DFT results

Calculations on trigonal Cr8GaTe16 in P-3m1 with r2SCAN+rVV10 yield an exfoliation energy of 30.0 meV/Å² and an exfoliation energy without the dispersion term of 12.4 meV/Å².
Calculations on rhombohedral In3Se4 in R-3m with r2SCAN+rVV10 yield an exfoliation energy of 18.2 meV/Å² and an exfoliation energy without the dispersion term of 3.3 meV/Å².
With r2SCAN+rVV10, we obtain for monoclinic BiS2 in C2/m an exfoliation energy of 40.1 meV/Å² and an exfoliation energy without the dispersion term of 23.1 meV/Å².
With r2SCAN+D4, we obtain for Bi2Po3 in C2/m an exfoliation energy of 24.0 meV/Å².
With r2SCAN+rVV10, we obtain for rhombohedral Ge7SbTe6 in R-3 an exfoliation energy of 40.1 meV/Å² and an exfoliation energy without the dispersion term of 25.6 meV/Å².
Calculations on trigonal Pd3NiTe4Se4 in P3m1 with r2SCAN+rVV10 yield an exfoliation energy of 40.1 meV/Å² and an exfoliation energy without the dispersion term of 19.0 meV/Å².
With r2SCAN+D4, we obtain for rhombohedral Ga8Si48Te7 in R3m an exfoliation energy of 13.6 meV/Å² and an exfoliation energy without the dispersion term of 2.6 meV/Å².
Calculations on TaSe2 in P-6m2 with r2SCAN+rVV10 yield an exfoliation energy of 22.4 meV/Å² and an exfoliation energy without the dispersion term of 4.7 meV/Å².
With r2SCAN+U+rVV10, we obtain for monoclinic CrICl in Cm an exfoliation energy of 13.1 meV/Å².
With r2SCAN+D4, we obtain for trigonal ZrPo2 in P-3m1 an exfoliation energy of 16.6 meV/Å².
With r2SCAN+U+rVV10, we obtain for monoclinic MnCo3Ag3O8 in P2/m an exfoliation energy of 27.0 meV/Å².
With r2SCAN+D4, we obtain for monoclinic BiGeSe2I in C2/m an exfoliation energy of 25.6 meV/Å².